Calculated properties

compound, theory, remark, electron barrier [eV], hole barrier [eV]
Im-3m Ra(100) on I41/a CaMoO4(001), r²SCAN+rVV10 with HSE06 band edges, this method failed a lab check: a barrier's change between two metals on one substrate, 0.367, 4.45
"face-centered cubic Au(111) on a rhombohedral Sr3P2O8(01-15) substrate, lattice match 2", r²SCAN+rVV10 with HSE06 band edges, this method failed a lab check: a barrier's change between two metals on one substrate, 4.10, 3.43